First-principles data

Within HSE06 (partly with r2SCAN force constants) + T-matrix and Boltzmann transport, the point defect Ni_Si in 3C-SiC (BTE-RTA, T = 300 K, q = +2, n_def = 1e20 cm⁻³, carrier-phonon scattering not included) (remark: the same calculation in r2SCAN missed its lab check on dopants that give free carriers; the defect's scattering is probably a little low; may not be converged in the phonon mesh; from a small supercell, whose images affect the defect strongly) is found to have a phonon frequency (below which 50% of the heat is carried) of 2.7 THz and a phonon mean free path (below which 50% of the heat is carried) of 1300 nm.
Within PBEsol (partly with r2SCAN force constants) + T-matrix and Boltzmann transport, the point defect Na_Zn in GaInZnO4 (R3m) (ordered structure, -1 charge state, defect concentration 1×10²⁰ cm⁻³, 300 K, RTA, electron-phonon scattering neglected) (remark: the same calculation in r2SCAN missed its lab check on dopants that give free carriers; the defect's scattering is probably a little low; the change in the bonds probably reaches beyond the atoms calculated; the real, disordered material conducts heat much less well) is found to have a phonon frequency (below which 50% of the heat is carried) of 1.6 THz and a phonon mean free path (below which 50% of the heat is carried) of 210 nm.
diamond cubic Si (Fd-3m) (300 K, relaxation-time approximation) was studied in r2SCAN + Boltzmann transport (3- and 4-phonon and isotope scattering), where its phonon frequency (below which 10% of the heat is carried) equals 0.83 THz, its phonon frequency (below which 50% of the heat is carried) equals 2.9 THz and its phonon frequency (below which 90% of the heat is carried) equals 6.7 THz.